First-principles data

orthorhombic Ca23CsO32TaZr3 (#42) / r2SCAN0 / density 3.81 g/cm³ / ΔE vs. competing phases 57 meV atom⁻¹